Computed values

Q: What does PET-MAD-S 1.6+D3(BJ) (machine-learned potential) give for a neutral Si-on-Ge antisite in SnSiGe2 (space group I-42d) (under -3% of biaxial strain in the (001) plane, 32-atom cell, from the pure elements)?
A: The defect formation energy is 0.1 eV.

Q: What does DFT (PBEsol) give for a neutral vanadium-site vacancy in rhombohedral Ta2V3Mn (space group No. 166) (24-atom host supercell, chemical potentials taken from the elemental phases)?
A: The defect formation energy is 3.7 eV.